Calculated properties

compound  symmetry  system  theory  remark  result
In₂AuSc₃(110) surface  P4/mmm  9.4 Å thick  vdW-DF3-opt1  doubtful  density of states within about 0.2 eV of the Fermi level 0.984 states/eV per atom
GaZnNi₂Sc₄  R3̄m  -  hybrid DFT (HSE06)  -  computed band gap 0.00 eV
Y8Sb3Te4  C2/m  As substituting for Sb (site 1 of 2), 1 in 6  hybrid DFT (HSE06)  -  density of states within about 0.4 eV of the Fermi level 0.400 states/eV per atom
TaGaSrO₅(110) surface  C2/c  10.4 Å thick  DFT (r2SCAN)  -  surface energy 0.96 J/m²
α-W₂La₂O₉  -  Rh_{W} defect (6-fold site), site fraction 1/4  DFT (r2SCAN)  -  net spin moment of the cell 3 μB; largest spin moment on one atom 1.174 μB
Fe₂HfBa₃O₉  P3̄m1  Oᵢ⁰ defect, calculated in a cell of 30 atoms  LDA+U  -  net spin moment of the cell 16 μB; largest spin moment on one atom 3.635 μB
Cs₃PS₃  R3m  Liᵢ⁰ defect, relative to the pure elements, supercell of 56 atoms  hybrid DFT (HSE06)  -  formation energy 0.18 eV
In₂Sc₂Y₃N₇  Imm2  Cd_{In} defect (site 2 of 2), site fraction 1/4  DFT (r2SCAN)  -  substitution energy 1.95 eV